- monoclinic Ac2CaO3Te (space group No. 12): DD-r²SCANH with spin-orbit coupling DD-r²SCANH direct–fundamental gap difference E_g,dir − E_g 0.00 eV
- monoclinic Li7Ge2VO10 (space group No. 8): DD-r²SCANH with spin-orbit coupling DD-r²SCANH direct–fundamental gap difference E_g,dir − E_g 0.07 eV
- NaPb2Br5 (space group I4/mcm): DD-r²SCANH with spin-orbit coupling DD-r²SCANH direct–fundamental gap difference E_g,dir − E_g 0.00 eV
- tetragonal Mg2LiNaAs2 (space group No. 115): DD-r²SCANH with spin-orbit coupling DD-r²SCANH direct–fundamental gap difference E_g,dir − E_g 0.00 eV